We ran r2SCAN+rVV10 on cubic BN(110) on a tetragonal CdGeAs2(101) substrate and found that its work per unit area to separate the interface into two free surfaces is 0.338 J m⁻², its minimum distance across the interface d_min is 2.22 Å and its interface dipole (ID) is 0.458 eV.

We ran r2SCAN+rVV10 on spinel MgSc2S4(100) on a chalcopyrite CaGeN2(001) substrate and found that its work per unit area to separate the interface into two free surfaces is 2.49 J m⁻², its minimum distance across the interface d_min is 1.96 Å and its interface dipole (ID) is 2.74 eV.